DFT results

The Nb_V defect (15-fold site) in hexagonal pentavanadium trisilicide (V5Si3) (P63/mcm) (1 in 20) was studied in DFT-r2SCAN (remark: doubtful), where its electronic density of states near the Fermi level (within about 0.4 eV) equals 0.691 states/eV per atom.
monoclinic Ca3Ag6Sn4Si2 (C2/m) was studied in DFT-HSE06, where its electronic density of states near the Fermi level (within about 0.4 eV) equals 0.286 states/eV per atom and its mixing enthalpy with respect to I4/mmm CaAg2Si2 and I4/mmm CaAg2Sn2 equals 19.33 meV/atom.
Within DFT-HSE06, tetragonal Ba2Pt4NiGe3 (P-4m2) is found to have an electronic density of states near the Fermi level (within about 0.4 eV) of 0.527 states/eV per atom.
Within DFT-PBEsol, the Si_In defect in orthorhombic Hf3InN (Cmcm) (1 in 6) is found to have an electronic density of states near the Fermi level (within about 0.4 eV) of 0.481 states/eV per atom.
Within r²SCAN+rVV10, the v_S⁰ defect (site 1 of 2) in monoclinic Sn4AsSeS2 (P2/m) (32-atom cell) is found to have an electronic density of states near the Fermi level (within about 0.4 eV) of 0.291 states/eV per atom.
Within r²SCAN+SOC, a neutral Pt vacancy (site 1 of 3) in La4Pt3Zn (Pmm2) (32-atom cell) is found to have an electronic density of states near the Fermi level (within about 0.4 eV) of 0.786 states/eV per atom.
Within DFT-PBEsol, the Ru_Nb⁰ defect in tetragonal Nb2RuIr9 (P4/mmm) (48-atom cell) is found to have an electronic density of states near the Fermi level (within about 0.4 eV) of 0.769 states/eV per atom.
K substituting for Y (15-fold site) in Y5Si3 (P63/mcm) (1 in 20) was studied in HSE03, where its electronic density of states near the Fermi level (within about 0.4 eV) equals 0.499 states/eV per atom.
Within vdW-DF3-opt2, a neutral Hf vacancy in HfZrAu2 (P4mm) (32-atom cell) is found to have an electronic density of states near the Fermi level (within about 0.4 eV) of 0.617 states/eV per atom.
Within WC, monoclinic BaCaCoN2 (C2/m) is found to have an electronic density of states near the Fermi level (within about 0.4 eV) of 0.594 states/eV per atom, a spin polarization ratio near the Fermi energy of -42.60 % and a highest spin magnetic moment among all atomic sites of 0.852 μB.
Within DFT-HSE06, a neutral Pd-on-Zn antisite in La5Pd5Zn2 (C2/m) (36-atom cell) is found to have an electronic density of states near the Fermi level (within about 0.4 eV) of 0.523 states/eV per atom.
Within DFT-PBEsol, the Bi_Ti defect in orthorhombic ordered Hf0.5Ti0.5NbO4 (Cmm2) (1 in 4) is found to have an electronic density of states near the Fermi level (within about 0.4 eV) of 0.458 states/eV per atom, a spin polarization ratio near the Fermi energy of 33.29 %, a net spin magnetic moment per cell of 6.083 μB and a highest spin magnetic moment among all atomic sites of 0.507 μB.